As in place of one Mo atom 4.1 Å below the Si-terminated Mo3Si(110) surface by r²SCAN+rVV10 on rescaled rev-vdW-DF2 geometries (remark: the same calculation in rev-vdW-DF2 missed its lab check on pure metals) → substitution energy of As for Mo (As referenced to gas-phase AsH$_3$ minus 3/2 H$_2$, Mo to solid Mo) 1.32 eV
amorphous mixed oxide of indium, gallium and zinc in the atomic proportions 4:1:1, Zn atom (neighbours O at 1.87, 1.91 and 1.93 Å; nearest metal In at 3.05 Å; 1.96 Å from the defect) at an O vacancy holding one H (charge 0; as H on metal; the missing O was bonded to 1 In and 2 Ga; nearest metals In at 1.9 Å, Zn at 2.0 Å, In at 2.4 Å, In at 2.5 Å and Ga at 3.4 Å) by LAK on r²SCAN geometries (remark: a learned potential made the glass; the structure isn't a minimum in HSE06; this form is never the stable one in HSE06) → s contribution to the local spin moment in the PAW sphere 0.000 electrons, p-orbital spin population in the atom's PAW sphere 0.015 electrons, d component of the site-projected spin magnetisation (PAW sphere) 0.020 electrons
cyclo[C(C(C)(CH$_3$))CHCHC(CH$_2$)CHCH](ads) → cyclo[C(C(C)(CH$_2$))CHCHC(CH$_2$)CHCH](ads) + H(ads) on Ru(0001) by rev-vdW-DF2 (remark: this method missed its lab check) → activation barrier relative to the adsorbed reactant 0.77 eV
amorphous In-Sn-O (In:Sn = 9:1) by HSE (remark: a learned potential made the glass; not checked against measurements) → mean effective mass of electrons 0.207 m₀
HNEt2 adsorbed on fluorinated monoclinic HfO2(-111), with 18.3 F per nm², undissociated, 0.76 molecules/nm² by rev-vdW-DF2//r²SCAN+rVV10 (remark: not checked against measurements; the surface is metastable, as it has a lower form; a bond of the surface opens) → binding energy to the surface (negative if bound) -1.12 eV
clean Si(100)-p(2×2) with buckled dimers, N atom (bonded to O and Co, and to Si of the surface) of intact adsorbed Co(CO)3(NO), adsorbed at an areal density of 0.85/nm² by HSE06 ΔSCF on r²SCAN+rVV10 geometries (remark: not checked against measurements; less sure, as electrons probably drifted into a level that the hole pulls down) → N 1s core-level shift (CLS) from the N with O and Co as bonded neighbors in an isolated Co(CO)$_3$(NO) molecule -5.71 eV
antimony-doped ZrO$_2$, antipolar orthorhombic phase (Pbca), 12.5% of cation sites doped, 3.12% of oxygen sites vacant as compensation, fully relaxed Zr$_{28}$Sb$_4$O$_{62}$ supercell, one special quasi-random structure by r²SCAN+rVV10 (remark: not checked against measurements) → shortest cell edge in the pseudocubic setting 5.080 Å, pseudocubic lattice parameter b$_{pc}$, with a$_{pc}$ ≤ b$_{pc}$ ≤ c$_{pc}$ 5.136 Å, longest pseudocubic lattice parameter 5.272 Å
Ga dangling bond (backed by two As and one O) with added H near the interface of Al2O3 on Ga-terminated GaAs(001), GaAs side of interface 2 with Al$_2$O$_3$ (lower GaAs(001) face, cation-terminated), distance 0.5 Å by HSE (remark: one site in one model; a lower structure may be missing; not checked against measurements) → H binding energy at fixed charge state q = 0 (free-atom reference, positive = bound) 3.22 eV, binding energy with respect to free atomic hydrogen (positive if favorable) for a Fermi level at the GaAs valence band edge 2.36 eV, energy released on binding a free H atom with the Fermi level in the middle of the GaAs band gap 2.98 eV, energy released on binding a free H atom with the Fermi level at the bottom of the GaAs conduction band 3.02 eV
bare cobalt(0001), reaction CoCp2 → C10H9Co* + H* (by C-H scission; CoCp2 = bis(cyclopentadienyl)cobalt) at a full inhibitor layer of aniline (bound by aniline → C6H6N* + ½ H2; 2.0 per nm²), less one molecule per cell,, 1.47 nm² supercell, gas pressure 10 Pa by transition-state theory on rev-vdW-DF2//r²SCAN+rVV10 (remark: not checked against measurements; an unconfirmed saddle; with estimated vibrations) → lg(k/s⁻¹) for the reaction starting from the adsorbed state, 250 °C 10.1
gas-phase dissociative electron attachment e⁻ + RhCp(C2Me2) → RhCp⁻ + MeC≡CMe, C2Me2: 2-butyne by PBE0-D3(BJ)//ωB97X-D3(BJ) (remark: not checked against measurements) → 0 K thermochemical threshold energy 1.96 eV
elementary step *Al(N(CH$_3$)$_2$)(Me-amd) → *Al(Me-amd) + *N(CH$_3$)$_2$ over Al/Co-terminated CoAl(110), Me-amd: N,N'-dimethylacetamidinate by harmonic transition-state theory on optB88-vdW//rev-vdW-DF2 (remark: the same calculation in rev-vdW-DF2 missed its lab check on barriers) → log10 of the forward rate constant in s⁻¹ at 200 °C 4.8, log10 of the forward rate constant in s⁻¹ at 300 °C 6.2, log10 of the forward rate constant in s⁻¹ at 400 °C 7.2, common logarithm of the rate constant of the back reaction in s⁻¹ per site, at 300 °C and unit coverages 8.8
the gas-phase reaction InMe2(dmp) + H2O → InMe(OH)(dmp) + CH4, dmp: 3-dimethylaminopropyl by transition-state theory on ωB97M-V//PBE0-D3(BJ) (remark: not checked against measurements; the barrier from the reactants' complex may be much higher) → log10(k′/s⁻¹), with k′ the pseudo-first-order rate constant at 100 Pa co-reactant and 200 °C -5.1, log10(k′/s⁻¹), with k′ the pseudo-first-order rate constant at 100 Pa co-reactant and 300 °C -3.8, log10(k′/s⁻¹), with k′ the pseudo-first-order rate constant at 100 Pa co-reactant and 400 °C -2.9
C solute at the Σ5(210)[001] STGB in fcc Ir, A = 0.83 nm² per solute by RPBE (remark: only its sign in r2SCAN was checked against measurements; the fracture surfaces are metastable) → change in Griffith work of interfacial separation per solute atom (Rice-Wang, negative if embrittling), solute at the energetically preferred site on either fracture surface -1.16 eV
wurtzite AlN (P63mc), vacancy of N, charge +2, spin 1/2, about C3v symmetry, nucleus: Al with 3 N at 1.82 Å, 3.66 Å from the atom with the most spin by DD-PBE0 on HSE06 geometries → quadrupole coupling constant C$_Q$(²⁷Al) 28.4 MHz, net unpaired spin inside the atomic Voronoi polyhedron 0.075 electrons
LuPd$_2$Si$_2$ (I4/mmm), (001) single crystal, transport along [100], fully diffuse surface scattering (p = 0) by r²SCAN + a Boltzmann size-effect model (remark: not checked against measurements; its bulk resistivity comes from a calculation that missed its lab check) → square-wire resistivity at 295 K and 5 nm linewidth 56.9 μΩ·cm, square-wire resistivity at 295 K and 10 nm linewidth 39.1 μΩ·cm, square-wire resistivity at 295 K and 20 nm linewidth 30.2 μΩ·cm
gas-phase ion-pair formation e⁻ + Zn(SMe) → Zn⁺ + SMe⁻ + e⁻ by PBE0-D3(BJ)//ωB97X-D3(BJ) (remark: not checked against measurements) → 0 K thermochemical threshold energy 8.62 eV
SiCO glass without hydrogen (carbon content 9 at.%, represented by Si$_{42}$C$_{10}$O$_{64}$), one H2O molecule, at the migration bottleneck of one glass model, centred 2.4 Å from the nearest atom before gas insertion, tightest contact 1.98 Å from guest H to host O by r²SCAN+rVV10 (remark: the glass is a bond-switching model; for the intact gas, which may also react with the glass; the gas only turns or shifts at the saddle; the top is approximate, as no saddle converged) → jump length across the barrier 0.1 Å, maximum displacement of any glass atom between the initial and final states of the hop 0.1 Å, single-jump E$_a$ from the less stable side (coarser settings) 0.44 eV, single-jump E$_a$ from the more stable side (coarser settings) 0.44 eV
reaction Rh(CH$_3$)(PF$_3$)$_2$* + H* → Rh(PF$_3$)$_2$* + CH$_4$* on the Al/Rh-terminated RhAl(110) surface by r²SCAN+rVV10//rev-vdW-DF2 (remark: this method puts whole depositions too far uphill) → energy change of the surface reaction, each species adsorbed on its own -0.67 eV
reaction Rh(Me-amd)(CO)* → Rh(CO)* + Me-amd* on Si-terminated MnP-type RhSi(011) (axes b < a < c), Me-amd: N,N'-dimethylacetamidinate by r²SCAN+rVV10//rev-vdW-DF2 (remark: this method puts whole depositions too far uphill) → energy change of the surface reaction, each species adsorbed on its own 0.03 eV
transition state of the gas-phase reaction Mo(MeCp)(CO)(NO) + cyclo[NHSiH2NHSiH2] → MoH(cyclo[NSiH2NHSiH2])(MeCp)(CO)(NO), singlet path; second reactant: a molecular model of a silazane ring of two Si; surface modeled: silicon nitride by ωB97X-D3(BJ) → H···N separation in the bond undergoing cleavage 1.52 Å, Mayer bond order of the scissile hydrogen–nitrogen bond 0.17, bond-forming Mo···H distance 1.72 Å, Mayer bond order of the incipient Mo···H bond 0.56, bond-forming Mo···N distance 2.13 Å, Mayer bond order of the incipient Mo···N bond 0.50
gaseous N,N'-dimethyl-2,4-pentanediimine (enamine) (Hnacnac), C atom (bonded to H and 2 C), gas phase, single molecule by HSE06 ΔSCF on r²SCAN+rVV10 geometries → C 1s CEBE (vs. vacuum, calibrated to one measured line) 288.93 eV, C 1s core-level shift with respect to C bound to 4 H atoms in gaseous CH$_4$ -1.91 eV
diamond (C), substitutional Mn, charge state +1, 2 unpaired electrons by GGA-PBEsol (remark: from a small supercell, whose images affect the defect strongly) → isotropic on-site force constant of Mn 34.9 eV/Å²
gaseous MoCpCl(CO)3⁺, cation of: tricarbonylchloro(cyclopentadienyl)molybdenum by ωB97M-V//ωB97X-D3(BJ) → GS spin multiplicity 2
TiAl (P4/mmm), H trapped at a vacancy of Al, H coordination: 4 Ti, incl. E$_f$(V_Al) vs. elemental Al, H source: H$_2$ gas by RPBE on rescaled r²SCAN geometries (remark: not checked against measurements; run without spin, though r2SCAN would give the crystal moments) → solution energy without ZPE correction 2.17 eV, dissolution energy with r2SCAN zero-point correction 2.21 eV